Calculated properties

the aqueous cleavage of the Ga-O bond of Ga(OH)2(H2O)-OIn(OH)2(H2O) (a cluster model of an oxide of In, Ga, Zn or Sn, such as IGZO or ITO) by HF with H3O⁺ (microsolvated by 3 additional H2O, c(preassociated etchant) = 1 mol/L, entering ligand first adds to the metal center) was studied in ωB97M-V/C-PCM//B3LYP-D4 (remark: this method missed its lab check; the change with temperature is unreliable; the metal has fewer neighbors than in many solids, so may react far more easily than its film; the metal may hold too few waters; ωB97M-V's barriers on metals are below measured ones; forms with a further bridge, which can be much lower, were left out), where its log10 of the per-bond transition state theory rate in s⁻¹ at 80 °C with 1 M preformed etchant complex equals 3.2. The etch step *Zn + *OH + HBr(g) → *Zn-Br + H2O(g) (HBr turning OH into H2O, with its Br going to Zn) on amorphous InGaZnO$_4$ surface bearing 6.9 OH per square nanometre (lateral cell area of 1.16 nm²) was studied in r²SCAN+rVV10 (remark: not checked against measurements; no saddle was found; one patch of a glass that a learned potential made; the surface is metastable, as it has a lower form), where its ΔE‡ relative to the initial state equals 0.00 eV and its overall barrier including desorption (largest rise from any state to a later one) equals 0.29 eV. Within DFT (r2SCAN), GaAs (No. 216) (tensile loading in the [111] direction, uniaxial stress state) is found to have a length of the most stretched Ga–As bond at 0% tensile strain of 2.455 Å, a length of the most stretched Ga–As bond at 1% tensile strain of 2.470 Å, a length of the most stretched Ga–As bond at 2.5% tensile strain of 2.494 Å, a length of the most stretched Ga–As bond at 5% tensile strain of 2.540 Å, a length of the most stretched Ga–As bond at 7.5% tensile strain of 2.592 Å and a length of the most stretched Ga–As bond at 10% tensile strain of 2.652 Å. the gas-phase reaction Zr(GeH3)Cl3 → ZrCl3 + GeH3 was studied in PBE0-D3(BJ), where its length of the Zr-Ge bond to the dissociating ligand before dissociation equals 2.737 Å, its sum of Wiberg-Mayer bond orders to the leaving ligand equals 0.91, its relaxed force constant of the breaking bond equals 113 N/m, its q$_{Bader}$(leaving ligand) in the reactant equals -0.34 e and its electronic dissociation energy with fragments kept at their geometries in the reactant equals 244 kJ/mol. Within DFT-PBEsol, perovskite SrTiO3 with 1 Zr for Ti in 4 formula units ((001) film at -1% biaxial strain, space group P1, pseudocubic axes a ≤ b) (remark: the same calculation in PBEsol on the r2SCAN+rVV10 structure missed its lab check; for one orientation of the dopants; its symmetry isn't settled) is found to have an ε$_∞$ along a of 5.69, a high-frequency dielectric constant along b of 5.69 and a high-frequency dielectric constant along c of 5.48. Within harmonic transition-state theory on optB88-vdW//rev-vdW-DF2, the reaction CHC(C)CHCHC* → CHCHC* + CHCC* on Si-terminated NiSi2(111) (remark: the same calculation in rev-vdW-DF2 missed its lab check on barriers; the surface itself rearranges) is found to have a log10 of the forward rate constant in s⁻¹ at 200 °C of 2.6, a log10 of the forward rate constant in s⁻¹ at 300 °C of 4.4, a log10 of the forward rate constant in s⁻¹ at 400 °C of 5.7 and a log10 k$_b$ (s⁻¹ per site, unit coverages) at 300 °C of 8.1. Within LAK + Boltzmann transport with a constant relaxation time, CaIn (I4/mmm) (r2SCAN structure) (remark: the same calculation in r2SCAN missed its lab check on Hall coefficients for a constant mean free path; a component's sign depends on the scattering that is assumed; so anisotropic that a polycrystal's value can lie far from the mean) is found to have a weak-field ordinary Hall coefficient at 295 K with the magnetic field along the a axis of 0.405 ×10⁻¹⁰ m³/C, a R$_H$ (ordinary, B → 0, B ∥ c, T = 295 K, negative if electron-like) of -0.277 ×10⁻¹⁰ m³/C and a direction-averaged initial slope dρ_H/dB of the ordinary Hall resistivity at 295 K (negative if electron-like) of 0.178 ×10⁻¹⁰ m³/C. the reaction Ir(acac)(CO)2* + O* → Ir(CH3C(O)CC(CH3)O)(CO)2* + OH* on Ir(111) precovered with 5.0 O per nm² (1.61 nm² cell, acac: acetylacetonate) was studied in r²SCAN+rVV10//rev-vdW-DF2 (remark: the same calculation in rev-vdW-DF2 missed its lab check on clean surfaces' barriers), where its energy barrier measured from the isolated adsorbed reactants equals 1.78 eV. gaseous Ir(HCOO)(cod) (cod: 1,5-cyclooctadiene) was studied in ωB97X-D3(BJ), where its electric dipole moment equals 1.42 D. Within ωB97X-D3(BJ), gaseous InH2Cl (name: chlorodihydridoindium) is found to have a harmonic frequency 1 of 6 (lowest to highest) of 363 cm⁻¹, a harmonic frequency 2 of 6 (lowest to highest) of 410 cm⁻¹, a harmonic frequency 3 of 6 (lowest to highest) of 554 cm⁻¹, a harmonic frequency 4 of 6 (lowest to highest) of 596 cm⁻¹, a harmonic frequency 5 of 6 (lowest to highest) of 1918 cm⁻¹ and a harmonic frequency 6 of 6 (lowest to highest) of 1920 cm⁻¹. ZrCl4 adsorbed on a full inhibitor layer of butanethiol (bound by BuSH → C4H9S* + ½ H2; 5.6 per nm²) on pristine TiN(100) (lateral cell area: 1.78 nm²) was studied in rev-vdW-DF2//r²SCAN+rVV10 (remark: not checked against measurements; the reference layer relaxed to a lower form), where its adsorption energy for molecular (undissociated) adsorption, negative if favorable equals -0.29 eV. A vacancy of O in monoclinic ZrO2 (P21/c) (charge -1, spin 1/2, on the O site with 4 Zr at a mean 2.21 Å, about C1 symmetry, nucleus: Zr with 7 O at 2.05 to 2.29 Å, 5.81 Å from the atom with the most spin) was studied in r²SCAN on HSE06 geometries, where its net unpaired spin inside the atomic Voronoi polyhedron equals 0.016 electrons.